Simulation summary

| Crystal | Symmetry | Functional | Result |
|---|---|---|---|
| orthorhombic Ca3Zn11 | Immm | r2SCAN | mean Bader effective charge QB of Ca 1.36 e; mean Bader effective charge QB of Zn -0.37 e |
| monoclinic K2MgNp2Se6 | C2/m | HSE06 | theoretical Eg (direct) 2.60 eV |
| orthorhombic KBaCrO4 | Pnma | r2SCAN+U | shortest Cr–O bond length 1.69 angstrom; shortest Ba–O bond length 2.69 angstrom; shortest K–O bond length 2.75 angstrom |
| monoclinic BiTi2Se6 | C2/m | r2SCAN+rVV10 | formation energy -0.90 eV atom⁻¹ |
| monoclinic CsKUS3 | C2/c | r2SCAN+rVV10 shifted to the HSE06 gap | long-wavelength limit of the optical refractive index n∞ 1.96; high-frequency dielectric constant 3.84; refractive index n (λ = 589 nm) 2.05; Δn(λ → ∞) 0.155; birefringence Δn at 589 nm 0.222; direct absorption edge (α = 1 μm⁻¹) 2.56 eV |
| orthorhombic LiMoO2(AsO4) | Pna2_1 | r2SCAN shifted to the HSE06 gap | direct absorption edge (α = 1 μm⁻¹) 4.29 eV; theoretical E_onset − Eg 0.19 eV; direct absorption edge (α = 10 μm⁻¹) 4.75 eV; absorption coefficient at 589 nm from direct transitions 0.00 per μm; ideal solar cell efficiency for a 0.5 μm thick absorber with direct absorption only 0.0 % |
| rhombohedral KAcTeSe | R3m | r2SCAN+rVV10 | energy above the hull (EAH) 10 meV/atom; cohesive energy 4.41 eV atom⁻¹; density 5.27 g cm⁻³; formation enthalpy with spin-orbit coupling -1.913 eV atom⁻¹ |
| MgPt2Zn2 | C2/m | r2SCAN | ε″ (interband, 0.5 eV) 37; ε″ (interband, 0.75 eV) 30; ε″ (interband, 1 eV) 22; ε″ (interband, 1.25 eV) 16; ε″ (interband, 1.5 eV) 17; ε″ (interband, 2 eV) 11 |
| La2HgI6 | P-31m | r2SCAN+rVV10 | abs(CQ) for I 162 MHz; highest-frequency I NQR line 48.2 MHz |
| Al2Te2IBr | Cm | r2SCAN+rVV10 | shortest Al–Br bond length 2.27 angstrom; shortest Al–I bond length 2.49 angstrom; shortest Al–Te bond length 2.66 angstrom |
| Ca3Sn2S7 | Ima2 | HSE06 | theoretical bandgap energy 3.14 eV |
| tetragonal Pd7InSi2 | I4/mmm | r2SCAN | color coordinate L* 81; CIELAB a* 0.00; yellowness (b*) 4; chroma C* 4 |